{"formula": "Mg5PbNb2Ir8", "sg": "P4/mmm", "case": "far pair", "xc": "DFT (LDA)", "remark": "doubtful: it includes the strain energy of another functional's geometry", "interaction energy of the pair (negative for attraction) [eV]": 0.702}
{"formula": "Cd9SnSe8", "sg": "Cm, no. 8", "case": "dopants on nearby sites", "xc": "PBE0-1/3", "remark": "doubtful: it includes the strain energy of another functional's geometry", "interaction energy of the pair (negative for attraction) [eV]": -1.777}
{"formula": "MoGe5N8", "sg": "Pmna, no. 53", "case": "distant dopant pair", "xc": "DFT-HSE06", "remark": "doubtful: it includes the strain energy of another functional's geometry", "interaction energy of the pair (negative for attraction) [eV]": -0.532}
{"formula": "Ca10InHg5", "sg": "Cm", "case": "middle pair", "xc": "r2SCAN+SOC", "remark": "doubtful: it includes the strain energy of another functional's geometry", "interaction energy of the pair (negative for attraction) [eV]": -0.015}
{"formula": "Ca6Ag5PdAl9", "sg": "P-1, no. 2", "case": "intermediate pair configuration", "xc": "DFT-r2SCAN", "remark": "doubtful", "interaction energy of the pair (negative for attraction) [eV]": -0.116}
{"formula": "Rh15Ir2Pt19", "sg": "P-1, no. 2", "case": "distant dopant pair", "xc": "PET-OMat-S (machine-learned potential)", "interaction energy of the pair (negative for attraction) [eV]": 0.008}
{"formula": "Nb9Bi2S16", "sg": "C2/m, no. 12", "case": "distant dopant pair", "xc": "optB88-vdW", "remark": "doubtful: it includes the strain energy of another functional's geometry", "interaction energy of the pair (negative for attraction) [eV]": 0.101}
{"formula": "Zr3Ti5PN7", "sg": "P1, no. 1", "case": "dopants on nearby sites", "xc": "DFT-HSE06", "remark": "doubtful: it includes the strain energy of another functional's geometry", "interaction energy of the pair (negative for attraction) [eV]": -0.605}
{"formula": "Na2H6N4C4O5F", "sg": "Cm", "case": "close pair", "xc": "HISS", "remark": "doubtful: it includes the strain energy of another functional's geometry", "interaction energy of the pair (negative for attraction) [eV]": -1.378}
{"formula": "CaLa13Zr2", "sg": "Amm2", "case": "middle pair", "xc": "DFT-r2SCAN", "remark": "doubtful", "interaction energy of the pair (negative for attraction) [eV]": -0.030}
{"formula": "Sc13Ag13S2O24", "sg": "P-1", "case": "far pair", "xc": "DFT-PBEsol", "interaction energy of the pair (negative for attraction) [eV]": -0.373}
{"formula": "Rh3Al2Pt22", "sg": "P1, no. 1", "case": "dopants on nearby sites", "xc": "DFT-PBEsol", "remark": "doubtful: the reference from which the result counts may be unsound", "interaction energy of the pair (negative for attraction) [eV]": 0.217}
{"formula": "In6Ga2P2As5Te", "sg": "P3m1, no. 156", "case": "distant dopant pair", "xc": "r2SCAN+D4+SOC", "remark": "doubtful: it includes the strain energy of another functional's geometry", "interaction energy of the pair (negative for attraction) [eV]": 0.264}
{"formula": "La5ZrZn6Sn6", "sg": "P31m, no. 157", "case": "dopants on nearby sites", "xc": "DFT-HSE06", "remark": "doubtful: it includes the strain energy of another functional's geometry", "interaction energy of the pair (negative for attraction) [eV]": -0.542}
{"formula": "Cu2Ru10Ir15Co9", "sg": "P3, no. 143", "case": "distant dopant pair", "xc": "CHGNet 0.3.0 (machine-learned potential)", "interaction energy of the pair (negative for attraction) [eV]": 0.034}
{"formula": "Mg7CuSi4", "sg": "P-1, no. 2", "case": "dopants on nearby sites", "xc": "DFT (LDA)", "remark": "doubtful: it includes the strain energy of another functional's geometry", "interaction energy of the pair (negative for attraction) [eV]": -0.154}
{"formula": "Cd9Se3Te5S", "sg": "P3, no. 143", "case": "distant dopant pair", "xc": "OFR2", "remark": "doubtful: it includes the strain energy of another functional's geometry", "interaction energy of the pair (negative for attraction) [eV]": 0.015}
{"formula": "Mg7AuC12", "sg": "P1", "case": "close pair", "xc": "r2SCAN+rVV10", "interaction energy of the pair (negative for attraction) [eV]": -0.536}
{"formula": "Cd4Zn3SeS6", "sg": "C2, no. 5", "case": "intermediate pair configuration", "xc": "Stillinger-Weber (force field)", "interaction energy of the pair (negative for attraction) [eV]": -0.004}
{"formula": "As14Au2Te19", "sg": "P1, no. 1", "case": "distant dopant pair", "xc": "DFT (LDA)", "remark": "doubtful: it includes the strain energy of another functional's geometry", "interaction energy of the pair (negative for attraction) [eV]": 0.075}
{"formula": "Ir13AuRh2", "sg": "Cm, no. 8", "case": "dopants on nearby sites", "xc": "PET-MAD-S 1.6 (machine-learned potential)", "interaction energy of the pair (negative for attraction) [eV]": -0.135}
{"formula": "Cd3Zn6Se3AsTe5", "sg": "P1, no. 1", "case": "dopants on nearby sites", "xc": "r2SCAN+rVV10+SOC", "remark": "doubtful: it includes the strain energy of another functional's geometry", "interaction energy of the pair (negative for attraction) [eV]": 0.099}
{"formula": "Cu4Hg2Sn2Te7I", "sg": "P1", "case": "middle pair", "xc": "DFT-r2SCAN", "interaction energy of the pair (negative for attraction) [eV]": -0.166}
{"formula": "CdMo11Ir4", "sg": "Immm, no. 71", "case": "dopants on nearby sites", "xc": "DFT-HSE06", "remark": "doubtful: it includes the strain energy of another functional's geometry", "interaction energy of the pair (negative for attraction) [eV]": -0.178}
{"formula": "Sc6Te5BrS6", "sg": "P-1, no. 2", "case": "distant dopant pair", "xc": "DFT-r2SCAN", "remark": "doubtful", "interaction energy of the pair (negative for attraction) [eV]": -0.139}
{"formula": "Li10Ga2SeS7", "sg": "P-1, no. 2", "case": "intermediate pair configuration", "xc": "r2SCAN+SOC", "remark": "doubtful: it includes the strain energy of another functional's geometry", "interaction energy of the pair (negative for attraction) [eV]": -0.009}
{"formula": "Na2ZrGe2SO6", "sg": "P1, no. 1", "case": "dopants on nearby sites", "xc": "MACE-MPA-0 (machine-learned potential)", "interaction energy of the pair (negative for attraction) [eV]": 0.260}
{"formula": "Li12Cu3Se2Br13", "sg": "P1", "case": "close pair", "xc": "DFT-HSE06", "remark": "doubtful: it includes the strain energy of another functional's geometry", "interaction energy of the pair (negative for attraction) [eV]": -0.259}
{"formula": "Ge7SbSi16", "sg": "P-3m1, no. 164", "case": "distant dopant pair", "xc": "r2SCAN+SOC", "remark": "doubtful: it includes the strain energy of another functional's geometry", "interaction energy of the pair (negative for attraction) [eV]": 0.122}
{"formula": "Hf9Se2S16", "sg": "C2/m", "case": "middle pair", "xc": "SCAN+rVV10", "remark": "doubtful: it includes the strain energy of another functional's geometry", "interaction energy of the pair (negative for attraction) [eV]": -0.012}
{"formula": "Zr2MgTi5Ru4", "sg": "I4/mmm, no. 139", "case": "intermediate pair configuration", "xc": "PET-OMat-S (machine-learned potential)", "interaction energy of the pair (negative for attraction) [eV]": -0.010}
{"formula": "Ru7SSi8", "sg": "P1", "case": "middle pair", "xc": "DFT-r2SCAN", "remark": "doubtful: a label or description may not fit the structure that was computed", "interaction energy of the pair (negative for attraction) [eV]": -1.058}